DFT results

We ran ωB97M-V//ωB97X-D3(BJ) on the LaCl2⁺ + NiPr2 + 2e⁻ channel in electron ionization of gas-phase LaCl2(NiPr2) (remark: not checked against measurements) and found that its thermochemical threshold at 0 K is 9.74 eV.